According to r2SCAN, Ca₅As₃F in No. 140 has a distance to the next valence band of 0.00 eV.
At the r²SCAN+U level, SrMnO₃ in No. 15 shows a field gradient Vzz (Sr) of 4.88 ×10²¹ V/m², a field gradient's asymmetry (Sr) of 0.37, a quadrupole coupling size (Sr) of 36.0 MHz, a highest NQR line (Sr) of 5.94 MHz, a field gradient Vzz (Mn) of -2.59 ×10²¹ V/m² and a field gradient's asymmetry (Mn) of 0.80.
At the r2SCAN level, Y₃Rh₂Ag in No. 123 shows an interband ε2 (3 eV) of 8.7 and an interband ε2 (5 eV) of 9.4.
According to r²SCAN+U, LiFeMoO₄Cl in No. 11 has a shear modulus of 24.7 GPa, a Young's modulus of 64.9 GPa, a Poisson ratio of 0.31, a density of 3.47 g/cm³, a hydrostatic bulk modulus of 54.8 GPa and a universal anisotropy index of 0.83.
At the r2SCAN level, Sr₂Pd₄Sn₃As in No. 115 shows a permittivity at 633 nm (ε1) of -9.4 and a permittivity at 633 nm (ε2) of 9.2.
According to r²SCAN+U, La5NiFe4O15 in C2/m has a mean Bader charge (La) of 2.15 e, a mean Bader charge (Ni) of 1.36 e, a mean Bader charge (Fe) of 1.90 e and a mean Bader charge (O) of -1.31 e.
At the r²SCAN+rVV10 level, RbKYb₂P₂ in No. 99 shows a quadrupole coupling size (K) of 1.80 MHz and a highest NQR line (K) of 0.902 MHz.
At the r2SCAN level, Hf₄Fe₇Si₆ in No. 229 shows a calculated band gap of 0.00 eV.
At the r2SCAN level, ThAu₂Al₂ in No. 129 shows an absorption of a small sphere in water (400 to 700 nm) of 18 μm²/μm³ and an absorption of a small sphere in water (700 to 1350 nm) of 6.3 μm²/μm³.
At the r2SCAN level, Hf₂VCo₃ in No. 166 shows a permittivity at 633 nm (ε1) of 6.4 and a permittivity at 633 nm (ε2) of 29.
At the r2SCAN level, Nb₁₄WPt in No. 65 shows a calculated band gap with spin-orbit coupling of 0.00 eV.
According to r2SCAN, HfCo₂Cu in No. 123 has a unscreened plasma energy of free electrons of 3.42 eV, a least unscreened plasma energy over polarisations of 2.97 eV, a lowest plasmon of 15.93 eV, a sunlight absorbed by an opaque piece of 42 %, a daylight through a 10 nm film of 12 % and a width of hyperbolic range of 0.00 eV.
At the r2SCAN level, HfTiP₂ in No. 187 shows a unscreened plasma energy of free electrons of 2.77 eV, a least unscreened plasma energy over polarisations of 2.01 eV, a lowest plasmon of 19.79 eV, a plasmonic quality −ε1/ε2 at 633 nm of 0.07, a sunlight absorbed by an opaque piece of 45 % and a daylight through a 10 nm film of 28 %.
At the r2SCAN level, Mn₂Pt₈Zn in No. 12 shows a states at the Fermi level of 0.71 per eV per atom.
According to r2SCAN, Na4PbSi2S6 in C2 has a formation energy of -1.14 eV/atom.
At the r2SCAN level, YF₃ in No. 165 shows a mean Bader charge (Y) of 2.44 e and a mean Bader charge (F) of -0.81 e.